formula & space group & case & functional & remark & result \\
\hline
Mg2SnZnO4 & I4mm & - & DFT-PBEsol & - & V/N 11.6 Å^3/atom \\
Ru3Ni & Cmc21 & (110) surface, 4.5 Å film & DFT-PBE & - & surface formation energy 2.95 J/m^2 \\
WMo3Se8 & P-6m2 & neutral selenium vacancy (site 4 of 4), 48 atoms per supercell & GFN1-xTB (tight binding) & doubtful: it relaxed to a cell whose proportions differ from the given one's by over 8% & calculated energy gap between occupied and unoccupied states 0.128 eV \\
In3Se2S & Cm & two-dimensional crystal, 1-layer slab & PBE+D3(BJ) & doubtful & mh* (harmonic average over directions) 4.125 mₑ \\